Simulation summary

KBaOF [R3m] by DFT (r2SCAN) → electron DOS mass m_de 0.49 m_e, N_c at 300 K 8.6e+18 cm⁻³, energy of the next conduction band above the lowest one 1.92 eV, effective hole mass 5.4 m_e, hole DOS effective mass 18 m_e, effective density of states in the valence band at 300 K 1.9e+21 cm⁻³
C2H16N4O18P2U2 [P-1] by r2SCAN+rVV10 → electron DOS mass m_de 47 m_e, N_c at 300 K 8.2e+21 cm⁻³, energy of the next conduction band above the lowest one 0.00 eV, effective hole mass 12 m_e, hole DOS effective mass 13 m_e, effective density of states in the valence band at 300 K 1.1e+21 cm⁻³